| Formula | Case | Theory | Remark | Energy relative to 0.25 perovskite SrTiO3 + 0.75 perovskite NdAlO3 [meV per formula unit] |
|---|---|---|---|---|
| perovskite SrTiO3 with 6 Nd for Sr and 6 Al for Ti in 8 formula units | one quasi-random cell, stress-free | LDA | not checked against measurements | 56.8 |